| Formula | System | Theory | Remark | Schottky barrier for electrons ΦBn (P away from the contact) [eV] | Electron Schottky barrier height with polarization pointing toward the interface [eV] | Schottky barrier for holes ΦBp (P away from the contact) [eV] | Φp (P pointing toward the interface) [eV] |
|---|---|---|---|---|---|---|---|
| tetragonal PbTiO3(001) thin film (space group P4mm) with iridium (001) top and bottom electrodes shorted together | 17 cation planes thick, ending in PbO, fcc Ir strained to fit the film, abrupt single-domain model | r2SCAN+rVV10 | the same calculation in HSE06 missed its lab check | 0.82 | 1.02 | 1.24 | 1.03 |